{"formula": "TmOI", "sg": "P4/nmm, No. 129", "case": "iodine-site vacancy", "xc": "r2SCAN+rVV10 with HSE06 band edges", "emission width at 300 K (hole capture at charge 0) [eV]": 0.48}
{"formula": "GaVO4", "sg": "C2/m", "case": "Si on Ga's site", "xc": "r2SCAN with HSE06 band edges", "remark": "further charges may be stable", "unpaired electrons (charge +1)": 0.00, "unpaired electrons (charge 0)": 1}
{"formula": "zircon-type HfSiO4", "case": "pair made of silicon on the hafnium site and titanium incorporated on the hafnium sublattice", "xc": "r2SCAN", "remark": "the host may rearrange around Si_Hf–Ti_Hf(+2)", "transition level above valence band (+2/+1) [eV]": -0.23}
{"formula": "zinc-blende GaAs", "sg": "F-43m, No. 216", "case": "pair made of arsenic on the gallium site and carbon incorporated on the arsenic sublattice", "xc": "HSE06", "binding energy (positive if they attract) (As_Ga(+2) + C_As(-1) → As_Ga–C_As(+1)) [eV]": 0.52, "binding energy (positive if they attract) (As_Ga(+1) + C_As(-1) → As_Ga–C_As(0)) [eV]": 0.26, "binding energy (positive if they attract) (As_Ga(0) + C_As(-1) → As_Ga–C_As(-1)) [eV]": 0.06}
{"formula": "Ca2Ta2O7 (021) surface", "sg": "C2/m, No. 12", "case": "outermost layer O, subsurface O, from the bulk band edges", "xc": "r2SCAN", "ionization energy [eV]": 7.98}
{"formula": "Ba4PtTi2O10", "sg": "Cmce, No. 64", "xc": "r2SCAN", "energy of formation [eV/atom]": -2.90}
{"formula": "β-MgMoO4", "sg": "C2/m, No. 12", "case": "native oxygen interstitial", "xc": "r2SCAN with HSE06 band edges", "remark": "further charges may be stable", "emission width at 300 K (hole capture at charge -2) [eV]": 0.67}
{"formula": "sinnerite (Cu6As4S9)", "case": "arsenic on the sulfur site, on the 1a site, fractional coordinates 0.25, 0.49, 1.01", "xc": "r2SCAN with HSE06 band edges", "transition level above valence band (0/-1) [eV]": 0.04, "transition level below conduction band (0/-1) [eV]": 1.07}
{"formula": "Mn2Fe(CN)6 (10-11) surface", "sg": "P-31m, No. 162", "case": "outermost layer a half layer of N, subsurface C, a half layer of N and MnC", "xc": "r2SCAN", "surface energy [J/m2]": 0.76}
{"formula": "kesterite-type Cu2ZnGeS4", "case": "iron incorporated on the zinc sublattice, at the allowed chemical potentials that minimize its formation energy", "xc": "r2SCAN with HSE06 band edges", "formation energy with Fermi level at valence band top (charge +2) [eV]": 0.42, "formation energy with Fermi level at valence band top (charge +1) [eV]": -0.46, "formation energy with Fermi level at valence band top (charge 0) [eV]": -0.03, "formation energy with Fermi level at valence band top (charge -1) [eV]": 1.70, "formation energy with Fermi level at valence band top (charge -2) [eV]": 4.24}
{"formula": "HfAuGa (10-11) surface", "sg": "P-6m2, No. 187", "case": "outermost layer a half layer of Au, subsurface Ga", "xc": "r2SCAN", "work function [eV]": 4.09}
{"formula": "Ta2GaC", "sg": "R3m", "case": "(01-12) surface, ending in Ta over C, Ta and Ga", "xc": "r2SCAN", "work function [eV]": 3.84}
{"formula": "Ca2BiVO6 (010) surface", "sg": "Cmc2_1, No. 36", "case": "outermost layer a half layer of O, subsurface VO", "xc": "r2SCAN", "outer atoms move out from slab middle (O) [Å]": -0.25}
{"formula": "Hg2Cd3SeS4", "sg": "I-4m2, No. 119", "case": "sulfur-site vacancy, 4f position, fractional coordinates 0, 0.5, 0.65", "xc": "DD-RSH-CAM", "remark": "further charges may be stable", "transition level above valence band (+2/0) [eV]": 0.98, "transition level below conduction band (+2/0) [eV]": 0.39}
{"formula": "ScAt3", "sg": "C2/m, No. 12", "xc": "r2SCAN+rVV10", "energy of formation [eV/atom]": -1.15}
{"formula": "CdGeN2", "sg": "Pna2_1, No. 33", "case": "iron incorporated on the germanium sublattice, in equilibrium with the host's decomposition products", "xc": "r2SCAN with HSE06 band edges", "remark": "further charges may be stable", "formation energy with Fermi level in mid gap [eV]": 1.80}
{"formula": "HfZrO4", "sg": "Pc", "case": "Sr on Hf's site next to Ti on Hf's site, an ordered alloy", "xc": "HSE06", "remark": "the host may rearrange around Sr_Hf–Ti_Hf(0)", "binding energy (positive if they attract) (Sr_Hf(0) + Ti_Hf(0) → Sr_Hf–Ti_Hf(0)) [eV]": 0.72}
{"formula": "Na2Te2O5", "sg": "C2/c, No. 15", "case": "interstitial hydrogen atom", "xc": "r2SCAN with HSE06 band edges", "remark": "further charges may be stable", "zero phonon line (hole capture at charge -1) [eV]": 2.96, "relaxation energy (hole capture at charge -1) [eV]": 1.90, "emission peak if radiative (hole capture at charge -1) [eV]": 1.07, "emission width at 300 K (hole capture at charge -1) [eV]": 0.78}
{"formula": "BaGa2Sb2", "sg": "Pnma", "case": "(100) surface, ending in Ga over Ba", "xc": "r2SCAN+rVV10", "outer atoms move out from slab middle (Ga) [Å]": -0.41}
{"formula": "corundum (Al2O3)", "case": "pair made of carbon incorporated on the aluminum sublattice and hafnium incorporated on the aluminum sublattice", "xc": "r2SCAN", "remark": "C_Al–Hf_Al(-2) has rearranged away from the named sites; the host may rearrange around C_Al(-3)", "binding energy (positive if they attract) (C_Al(-3) + Hf_Al(+1) → C_Al–Hf_Al(-2)) [eV]": 2.35}
{"formula": "3C-GaP", "case": "pair made of nitrogen incorporated on the phosphorus sublattice and a phosphorus-site vacancy", "xc": "HSE06", "remark": "N_P–v_P(-3) can rearrange into a lower defect; N_P–v_P can rearrange into a lower defect", "metastable transition level above valence band (-2/-3) [eV]": 1.96, "metastable transition level below conduction band (-2/-3) [eV]": 0.27}
{"formula": "pre-perovskite PbTiO3", "sg": "I4/m, No. 87", "case": "chlorine incorporated on the oxygen sublattice, 8h site at (0.26, 0.55, 0), under the most favorable growth conditions for the defect", "xc": "r2SCAN with HSE06 band edges", "formation energy with Fermi level at valence band top (charge +1) [eV]": -0.94, "formation energy with Fermi level at valence band top (charge 0) [eV]": 1.86, "formation energy with Fermi level at valence band top (charge -1) [eV]": 5.18}
{"formula": "BaRhGe3 (101) surface", "sg": "I4mm, No. 107", "case": "outermost layer Ba, subsurface Ge and Rh and, on the other side, outermost layer Ge, subsurface Ge and Rh", "xc": "r2SCAN", "mean surface energy [J/m²]": 0.99, "mean tensile surface stress averaged over directions [N/m]": 1.5}
{"formula": "K3Ta2S11 (11-1) surface", "sg": "C2/c, No. 15", "case": "outermost layer KS, subsurface KS and S, from the bulk band edges", "xc": "HSE06", "ionization energy [eV]": 5.15}